Computed values

CuInIr4O8 (F-43m) | GGA-PBE | lattice constant a 8.900 Å | density 10.13 g/cm³ | mean distance to the nearest neighbour 2.099 Å | shortest distance from Ir to its first shell of neighbours 2.080 Å | longest distance from Ir to its first shell of neighbours 2.093 Å
InPbO2 (No. 123) | MACE-MPA-0 (machine-learned potential) | shear modulus (Hill average) 29.76 GPa | Young's modulus (Hill average) 78.12 GPa | elastic constant C11 101.3 GPa | elastic constant C12 54.91 GPa | elastic constant C13 45.93 GPa | elastic constant C33 129.8 GPa
ordered Mg0.5Zn0.5O (No. 6), (001) in-plane biaxial strain of -2.25% | GGA-PBE | lattice constant a 5.115 Å | lattice constant b 3.228 Å | lattice constant c 11.63 Å | density 4.208 g/cm³ | mean distance to the nearest neighbour 1.978 Å | shortest distance from Mg to its first shell of neighbours 1.964 Å
NbRuCo2 (No. 25), +1% uniaxial strain parallel to [100] | GGA-PBEsol | density of states within about 0.4 eV of the Fermi level 1.074 states/eV per atom | energy relative to the unstrained cell 0.746 meV/atom | uniaxial stress, positive in tension 2.233 GPa
YAlPAs (No. 160) | GGA-PBE | mean electron effective mass 0.17 m_e
Mn2SeSO8 (No. 38), (001) in-plane biaxial strain of +1% | GGA-PBE | volume 13.3 Å³/atom
Mn3SnN (No. 166), pressurized to 4 GPa | PET-OMat-S (machine-learned potential) (remark: doubtful) | volume 11.8 Å³/atom
GaScAl2O6 (No. 51), Pmma chemical order, 33% hetero-pairs | HSEsol (remark: doubtful: it includes the strain energy of another functional's geometry) | energy relative to the Imm2 order -2.732 meV/atom
ordered CdS0.25Se0.25Te0.5 (No. 156), +2% strain along [0001], no Poisson relaxation | MACE-MPA-0 (machine-learned potential) | energy relative to the unstrained cell 2.577 meV/atom | uniaxial stress, positive in tension 1.258 GPa
ordered GaTe0.375Se0.375S0.25 (No. 6) | PBE+D3 | volume 27.1 Å³/atom
Al2CS (No. 166) | GGA-PBE | volume 12.2 Å³/atom
WMoN2 (P63/mmc) | LDA | volume 9.8 Å³/atom
AsInS2Te (No. 44) | GGA-PBE (remark: without LO-TO splitting) | highest zone-center phonon frequency 320 cm-1
LaYCr2O6 (No. 146), pressurized to 5 GPa | GGA-PBE | lattice constant a 5.466 Å | lattice constant c 13.05 Å | density 6.310 g/cm³ | mean distance to the nearest neighbour 2.029 Å
Na2Co3TaO8 (No. 1) | PBE+U | calculated gap between filled and empty bands at the mesh's k-points, which can be wider than the band gap (0 if under 0.1 eV) 1.15 eV
KScHf2O6 (No. 25) | PET-OMat-S (machine-learned potential) | volume 14.0 Å³/atom